With DFT-PBEsol, we obtain for chalcopyrite zinc germanium nitride a formation energy from the elements of -0.30 eV atom⁻¹.
With r2SCAN+D3(BJ), we obtain for Mg2Al2S3Te2 (P-3m1) a formation energy from the elements of -1.19 eV atom⁻¹.
With DFT-HSE06, we obtain for hexagonal PdIrMg4Ge2 (P-6m2, No. 187) a formation energy from the elements of -0.56 eV atom⁻¹.
With DFT-PBEsol, we obtain for cubic KRbLiSb (F-43m, No. 216) a formation energy from the elements of -0.18 eV atom⁻¹.
With MACE-MPA-0 (machine-learned potential), we obtain for trigonal Cr2TiSiC4 (P3m1, No. 156) a formation energy from the elements of 0.14 eV atom⁻¹.
Calculations on monoclinic SnHgAg2S2Se2 (C2, No. 5) with DFT-r2SCAN yield a formation energy from the elements of -0.31 eV atom⁻¹.
Calculations on orthorhombic RuTa5 (Cmmm, No. 65) with DFT-HSE06 yield a formation energy from the elements of -0.25 eV atom⁻¹.
With DFT-HSE06, we obtain for La4PdPtSi6 (C2) a formation energy from the elements of -1.04 eV atom⁻¹.
Calculations on orthorhombic In4P3Sb (Pmm2, No. 25) with r2SCAN+SOC yield a formation energy from the elements of -0.31 eV atom⁻¹.
Calculations on trigonal Ta6CN2 (P312, No. 149) with r2SCAN+SOC yield a formation energy from the elements of -0.94 eV atom⁻¹.
Calculations on orthorhombic Ga2InZnLa (Imm2, No. 44) with DFT-HSE06 yield a formation energy from the elements of -0.52 eV atom⁻¹.
With DFT-HSE06, we obtain for Rh2CoAl3 (P4/mmm) a formation energy from the elements of -1.10 eV atom⁻¹.